Computed values

clean Pt(111) surface, reaction MoCl5 → MoCl4* + Cl* at a full inhibitor layer of trimethoxy(propyl)silane (bound by Si(nPr)(OMe)3 → SiC6H15O3* + ½ H2; 1.8 per nm²), 1.67 nm² surface unit cell, gas-phase pressure of 10 Pa
functional: transition-state theory on r2SCAN+rVV10
remark: not checked against measurements; from a constrained structure, not a true saddle; the adsorbed precursor is ionized, so this holds only at about one per cell; the inhibitors move aside, over an unknown barrier; the rate leaves out the wait in a deeper state, so may be far too fast; the top may be a constrained point on the way into the layer; with estimated vibrations
Arrhenius activation energy of the reaction from the adsorbed state at 400 °C: 0.29 eV
log10 of the attempt frequency for reaction from the adsorbed state in s⁻¹ at 400 °C: 12.2
common logarithm of the forward reaction rate coefficient (per second, from the adsorbed state) at 400 °C: 10.0
log10 of the site-normalized forward reaction rate in s⁻¹ at 400 °C, treating the reaction as irreversible: 4.1

splitting of a free GaOF molecule into neutral GaF and O fragments
functional: B2GP-PLYP-D3(BJ)//ωB97X-D3(BJ)
remark: not checked against measurements
0 K bond dissociation energy: 2.89 eV

aminosilane (CH3)3Si-N(CH3)2 on an otherwise adsorbate-free Mo(110) facet, coverage 0.89 per nm², reacted: split into SiC4H12N (on Mo) and CH3 (on Mo), 1 Si-C bond opened
functional: vdW-DF2
remark: the same calculation in r2SCAN+rVV10 missed its lab check; other products may be lower
reactive adsorption energy relative to the gas-phase molecule (negative = exothermic): -1.20 eV

otherwise clean Si(001)-2×1, reaction I* + H* → HI(g) (recombinative desorption) at the two atoms of one dimer (Si-I and Si-H), 2.36 nm² cell
functional: RPBE//r2SCAN+rVV10
remark: r2SCAN+rVV10 missed its lab check on barriers; no saddle was found
energy barrier: 2.35 eV

Mo(CO)(NH3)⁻ + CO⁺ ion-pair channel of gas-phase Mo(CO)2(NH3) under electron impact
functional: PBE0-D3(BJ)//ωB97X-D3(BJ)
remark: not checked against measurements; the double hybrid and the other functionals disagree; a ground state's spin is unsure
E$_{th}$ (thermochemical, 0 K): 15.37 eV

amorphous SiO2 with 4.1 OH per nm², pentakis(dimethylamido)tantalum adsorbed on a full inhibitor layer of acetic acid (bound by AcOH + OH* → C2H3O2* + H2O; 3.4 per nm²), less one molecule per cell,, 1.45 nm² cell, gas at 10 Pa
functional: transition-state theory on optB88-vdW//r2SCAN+rVV10
remark: not checked against measurements; one patch of a glass that a learned potential made; the slab has a lower form; with estimated vibrations
common logarithm of the fraction of sites occupied by the intact molecule at equilibrium at 250 °C, disregarding reactions: -5.8

initial intermediate in aqueous-phase Nb–O bond breaking by HF2⁻ in the NbO(OH)2–ONbO(OH)2 cluster model of Nb2O5, 3 further explicit waters, etchant at 1 mol/L, a path on which the metal first binds the new group; at this point: with the bond whole and a new group other than water on the metal
functional: B3LYP-D4/C-PCM
internuclear distance of the scissile Nb–O bond to the leaving group: 1.911 angstrom
Nb–F bond distance (new bond): 1.979 angstrom
angle θ between the newly formed bond and the bond to the leaving group (LG): 149 °

vacuum-separated HfO$_2$ (001) slab containing 4 cation planes and constructed from the non-centrosymmetric orthorhombic structure (space group Pca2_1), polar axis ∥ c, 1×2 cell (52 Å²), 1 O²⁻ per cell adsorbed on the (+) face and as many removed from the (−) face, signs from as-cut P
functional: r2SCAN+rVV10
remark: not checked against measurements; the film left that phase as it relaxed, and what it became depends on the search
Δd_1,2/d$_{bulk}$ (cation layers counted from the positive-polarization face): 1.1 %
Δd_2,3/d$_{bulk}$ (cation layers counted from the positive-polarization face): 4.8 %
Δd_3,4/d$_{bulk}$ (cation layers counted from the positive-polarization face): 3.8 %

decomposition SiH$_2$I* → SiHI* + H* over Ni-terminated δ-Ni$_2$Si(100), indexed with b < a < c
functional: harmonic transition-state theory on rev-vdW-DF2
remark: this method missed its lab check on barriers; a pose with a barely broken bond is lower
log10 k$_f$(200 °C) in s⁻¹: 9.1
log10 k$_f$(300 °C) in s⁻¹: 9.8
log10 k$_f$(400 °C) in s⁻¹: 10.4

β-Si3N4(0001) with 6.0 NH2 and 6.0 NH per nm², band of the symmetric N-H stretch of weakly hydrogen-bonded NH2 bonded to Si (5 modes per cell) at the reacting site before the step N-H* + Hf(NEtMe)4 → N-Hf(NEtMe)3* + HNEtMe, 1.5 nm² cell
functional: GGA-PBEsol
remark: not checked against measurements; rough, from few k-points
total in-plane IR intensity per cell (both components added): 1200 km/mol

AlN(10$\bar{1}$0) with full NH$_2$ coverage of the surface Al sites and full H coverage of the surface N sites (one per site), reaction N-H* + N-AlMe2* → (N)2AlMe* + CH4 (later ligand exchange; following N-H* + AlMe3 → N-AlMe2* + CH4; the grafted Al is bonded to one N and one NH2 of the surface), periodic surface cell, 0.93 nm²
functional: rev-vdW-DF2//r2SCAN+rVV10
remark: not checked against measurements
reaction energy to the separated products: 0.53 eV
overall reaction energy to separated products, best site found: 0.16 eV
reaction energy with products still adsorbed: 0.43 eV
E$_{des}$ of the gaseous product: 0.11 eV

a-In–Ga–Zn–O with cation ratio In:Ga:Zn = 1:1:4, H atom (neighbours Zn at 1.68 Å (which has 3 O), In at 1.83 Å (4 O); nearest O at 2.25 and 2.56 Å) at interstitial H (charge -1; as H on metal; nearest metals Zn at 1.7 Å, In at 1.8 Å, Zn at 2.6 Å, Ga at 3.2 Å and Zn at 3.2 Å)
functional: r2SCAN meta-GGA
remark: such values missed their lab check, which had only other elements; a learned potential made the glass; usually not the lowest form at this charge
²H C_Q: -0.043 MHz
EFG asymmetry parameter η: 0.82